Computed values

crystal  symmetry  case  theory  remark  calculated electronic band gap [eV]  lab value
ZnHgSSe(010) slab  Pm  6.0 Å film  HSE06  -  2.40  -
ZnMgSe₂(110) slab  I-42d  6.2 Å film  PBEsol  -  2.33  -
BaCuBiTe3  P21/m  (010) surface, 4.4 Å film  HLE16  -  1.77  -
Sc2In3  P4/m  (100) surface, 3.5 Å film  r2SCAN+D3(BJ)  -  0.00  -
GaAgPtMg(110) slab  F-43m  4.5 Å film  HISS  -  0.00  -
SiSe  C2/m  -  HISS  -  0.88  -
ZnCdMgTe₃(010) slab  Imm2  8.9 Å film  HISS  -  2.95  -
Pd₂Si  P4/nmm  -  r2SCAN+rVV10  -  0.00  Pd2Si (P-62m): band gap 0 eV (a metal, no gap)
LaY₃Sb₃Bi  Immm  -  r2SCAN  -  0.00  -
CeSbTe  -  film with its surfaces parallel to the (001) planes, about 9 Å thick, with Se for the outermost Te  r2SCAN  -  0.00  -
Al₅Ni₄Rh(110) slab  P4/mmm  6.1 Å film  HSE06  -  0.00  -
MoW₄Si₁₀(001) slab  C2/m  14.8 Å film  PBEsol+DMFT  -  0.00  -
Cu₂Ni₇  P-31m  -  HSE06  -  0.00  -
Zr2Ge  I4/mcm  (101) surface, 8.3 Å film  r2SCAN  -  0.00  -
CuPd₃Fe(110) slab  Cmcm  7.6 Å film  PBEsol  -  0.00  -
NbRb₂Cl₆(111) slab  Fm-3m  11.5 Å film  PBEsol+DMFT  -  0.00  -
La5AuSn2  Pbam  (100) surface, 12.1 Å film  r2SCAN  -  0.00  -
PdPtMn₂(110) slab  Pmmm  8.9 Å film  PBEsol  not the ground state  0.00  -
V2W  P63/mmc  (10-10) surface, 12.7 Å film  PBEsol  -  0.00  -
AgSbS₂(100) slab  P4mm  8.2 Å film  HSE06  -  0.81  bulk AgSbS2 (phase not stated): band gap 1.73 eV
CaBa₃Se₄  Cmmm  -  WC  -  1.82  -
Sb₄SSeTe₄  Cm  -  LDA  -  0.41  -
VAlO₄(110) slab  Cmcm  4.5 Å film  r2SCAN  -  2.27  -
Al₂In₃P₃As₂  Imm2  -  sX-LDA  -  1.19  -
TiMo2Al  F-43m  -  r2SCAN  -  0.00  -
Pb₃InRu₂  Fmmm  -  HSE06  -  0.00  -
Pd₄NiIr₄  Imm2  -  HSE06  -  0.00  -
Au₂Ta₃(001) slab  I4/mmm  15.2 Å film  HSE06  -  0.00  -
TaCu₂LiSeS₃  Cm  -  WC  -  1.83  -
VSe₂  P6₃/mmc  2D sheet, 2 layers  HSE06+D3(BJ)  -  0.00  -
Co₃V(0001) slab  P6₃/mmc  18.0 Å film  r2SCAN  doubtful  0.00  -
Ga₆Ni₄Ca  P-6m2  -  HSE06  -  0.00  -